Calculated properties

| formula | symmetry | system | method | remark | isotropic ⁷⁵As hyperfine coupling a [MHz] | axial ⁷⁵As hyperfine coupling b (A∥ = a + 2b) [MHz] |
|---|---|---|---|---|---|---|
| zincblende gallium(III) arsenide | F4̄3m, #216 | Au_Ga center, charge +1, spin 3/2, about C3v symmetry, nucleus: As with 3 Ga at 2.45 to 2.46 Å and 1 Au at 2.52 Å, 2.52 Å from the atom with the most spin, mean of 3 alike | DD-PBE0 on HSE06 geometries | the ground state is unsure; the isotropic part lacks core polarization | 13.3 | 22.0 |